Relaxed structures from a DFT study of Rh(acac)(cod) adsorbed on Rh(211) precovered with 11.2 H per nm²

They can include metastable forms and reference structures, such as a clean host or a free molecule. Learned potentials proposed many of the starting structures, and made any amorphous part.

A slab (C13H39O2Rh121), relaxed in rev-vdW-DF2 with the first 60 atoms held:
175
Lattice="13.4753 0 0 -2.6951 13.2031 0 0 0 32.5" pbc="T T F"
Rh 6.738 0 6
Rh -0.27 1.32 6
Rh 6.199 2.641 6
Rh -0.808 3.961 6
Rh 5.66 5.281 6
Rh -1.347 6.601 6
Rh 5.121 7.922 6
Rh -1.887 9.242 6
Rh 4.582 10.562 6
Rh -2.426 11.883 6
Rh 2.156 0.44 6.778
Rh 8.624 1.76 6.778
Rh 1.617 3.081 6.778
Rh 8.085 4.401 6.778
Rh 1.078 5.721 6.778
Rh 7.546 7.042 6.778
Rh 0.539 8.362 6.778
Rh 7.007 9.682 6.778
Rh 0 11.002 6.778
Rh 6.468 12.323 6.778
Rh 11.05 0.88 7.556
Rh 4.043 2.2 7.556
Rh 10.511 3.521 7.556
Rh 3.504 4.841 7.556
Rh 9.972 6.161 7.556
Rh 2.965 7.482 7.556
Rh 9.433 8.802 7.556
Rh 2.426 10.122 7.556
Rh 8.894 11.443 7.556
Rh 1.887 12.763 7.556
Rh 0 0 8.334
Rh 6.468 1.32 8.334
Rh -0.539 2.641 8.334
Rh 5.929 3.961 8.334
Rh -1.078 5.281 8.334
Rh 5.39 6.601 8.334
Rh -1.617 7.922 8.334
Rh 4.851 9.242 8.334
Rh -2.156 10.562 8.334
Rh 4.312 11.883 8.334
Rh 8.894 0.44 9.112
Rh 1.887 1.76 9.112
Rh 8.355 3.081 9.112
Rh 1.347 4.401 9.112
Rh 7.816 5.721 9.112
Rh 0.808 7.042 9.112
Rh 7.277 8.362 9.112
Rh 0.27 9.682 9.112
Rh 6.738 11.002 9.112
Rh -0.269 12.323 9.112
Rh 4.312 0.88 9.89
Rh 10.78 2.2 9.89
Rh 3.773 3.521 9.89
Rh 10.241 4.841 9.89
Rh 3.234 6.161 9.89
Rh 9.702 7.482 9.89
Rh 2.695 8.802 9.89
Rh 9.163 10.122 9.89
Rh 2.156 11.443 9.89
Rh 8.624 12.763 9.89
Rh 6.726 0.001 10.632
Rh 13.193 1.323 10.646
Rh 6.183 2.642 10.638
Rh 12.658 3.963 10.646
Rh 5.644 5.279 10.641
Rh 12.119 6.603 10.646
Rh 5.111 7.92 10.632
Rh 4.568 10.561 10.645
Rh 11.571 9.24 10.653
Rh 11.039 11.879 10.651
Rh 2.133 0.434 11.429
Rh 8.601 1.757 11.409
Rh 1.597 3.077 11.426
Rh 8.059 4.396 11.419
Rh 1.057 5.724 11.426
Rh 7.521 7.035 11.404
Rh 0.515 8.365 11.422
Rh 6.979 9.691 11.416
Rh -0.018 10.997 11.427
Rh 6.439 12.303 11.438
Rh 11.042 0.872 12.197
Rh 4.035 2.18 12.217
Rh 10.502 3.517 12.193
Rh 3.496 4.837 12.174
Rh 9.965 6.169 12.187
Rh 2.968 7.498 12.191
Rh 9.423 8.816 12.207
Rh 2.427 10.119 12.183
Rh 8.875 11.45 12.212
Rh 1.896 12.759 12.198
Rh 6.467 1.29 12.984
Rh 12.904 2.63 13.031
Rh 5.892 3.952 13.029
Rh 12.359 5.281 13.024
Rh 5.363 6.624 13.002
Rh 11.829 7.929 13.034
Rh 4.86 9.239 13.015
Rh 11.282 10.559 13.043
Rh 4.309 11.877 13.013
Rh 10.744 13.195 13.018
Rh 8.85 0.426 13.709
Rh 7.233 8.368 13.683
Rh 1.865 1.758 13.791
Rh 8.318 3.061 13.789
Rh 1.319 4.406 13.79
Rh 7.774 5.723 13.775
Rh 0.803 7.055 13.789
Rh 0.275 9.694 13.795
Rh 6.707 11.012 13.802
Rh -0.275 12.327 13.784
H 0.099 1.404 14.206
H 6.598 2.69 14.189
H -0.428 4.041 14.194
H 6.049 5.387 14.191
H -0.94 6.688 14.196
H -1.519 9.319 14.215
H -2.033 11.963 14.191
Rh 4.375 0.909 14.522
Rh 10.746 2.21 14.465
Rh 3.751 3.551 14.478
Rh 10.215 4.847 14.488
Rh 3.253 6.164 14.467
Rh 9.668 7.48 14.464
Rh 2.75 8.818 14.479
Rh 9.063 10.094 14.514
Rh 2.218 11.497 14.507
Rh 8.601 12.794 14.464
H 8.988 1.809 14.944
H 8.44 4.477 14.95
H 7.914 7.114 14.904
H 0.929 8.439 14.947
H 0.367 11.111 14.932
H 2.583 0.531 14.951
H 1.978 3.157 14.966
H 1.455 5.814 14.956
H 3.833 7.606 15.225
H 4.598 2.392 15.445
H 11.015 3.642 15.468
H 4.075 4.966 15.467
H 10.47 6.277 15.477
Rh 4.465 10.499 15.569
H 4.723 13.067 15.658
O 6.644 10.792 15.922
H 5.216 0.527 16.149
C 2.717 12.585 16.244
C 7.703 10.087 16.356
C 4.185 12.411 16.369
H 6.648 8.203 16.534
O 8.254 13.02 16.492
H 0.002 0.451 16.62
C 8.974 10.721 16.588
H -2.079 11.97 16.638
C 9.233 12.157 16.557
H 2.788 8.714 16.895
H 0.961 10.188 16.935
C 10.596 12.637 16.99
H 8.339 8.16 17.108
C 7.431 8.776 17.05
C 3.031 9.76 17.136
H 9.724 10.116 17.109
H 0.841 12.476 17.299
C 1.868 12.093 17.407
C 1.809 10.557 17.531
H 5.941 12.587 17.545
C 4.33 9.97 17.645
H 4.958 9.082 17.735
C 4.868 12.44 17.733
H 7.097 8.987 18.082
H 10.623 12.663 18.095
H 7.214 0.121 18.301
H 2.265 12.54 18.338
C 4.667 11.143 18.544
H 1.582 10.294 18.583
H 5.582 10.92 19.112
H 3.862 11.263 19.291
